Task: estimate the LAK on r²SCAN geometries result for an O atom (bonded to 2 Ga and 2 Zn at 1.91 to 2.19 Å) in melt-quenched amorphous InGaZnO4 (quench rate 3 K/ps) (non-defective cell, melt-quench realization 3) (remark: such values missed their lab check; a learned potential made the glass).
Answer: quadrupole coupling C_Q of ¹⁷O -3.14 MHz